{"formula": "GaP", "case": "Sb_Ga defect, charge +2, atom: Sb with 4 P at 2.49 Å, part of the defect", "xc": "r²SCAN", "Sb Bader charge q (ground state) [e]": 0.83}